Task: estimate the RPBE on r2SCAN geometries result for the recoil ejection of HfBr from the surface of m-HfO2(001), bare and reconstructed, then with O replaced by 2 Br at 0.9 per nm² (whole-group outward normal kick of HfBr (shared ligands counted), surface bonds 5 Hf-O + 2 Br-Hf, Hf depth 1.92 Å below the highest atom, 1.06 nm² cell at 0 K) (remark: not checked against measurements).
Answer: energy to remove a neutral HfBr fragment to infinity without any relaxation 19.01 eV